First-principles data

compound	symmetry	functional	result
Cu3O5Sr2	Cmmm	hybrid DFT (HSE06)	DOS near EF (about ±0.2 eV) 0.251 states/eV per atom
As6MoTa2	C222	DFT (r2SCAN)	theoretical energy band gap 0.00 eV
Ge2Ru	Cmce	DFT (PBEsol)	bulk modulus B 160 GPa
Mo2S5TaTe	P3m1	r²SCAN+D3(BJ)	mean atomic volume 19.4 Å³/atom